Simulation summary

| Compound | Symmetry | System | Functional | Net moment [μB per atom] |
|---|---|---|---|---|
| Nb3VO8 | C222 | - | PBEsol | 0.05 |
| MoCo2 | Fd-3m | (001) plane strained biaxially by +2.4% | rev-vdW-DF2 | 0.45 |
| Rb4FeSbCl12 | P4/mmm | (001)-plane biaxial strain: -3%, cell clamped out of plane | PBE | 0.27 |
| rutile NiF2 | - | (001)-plane biaxial strain: +1.6%, cell clamped out of plane | PBEsol | 0.00 |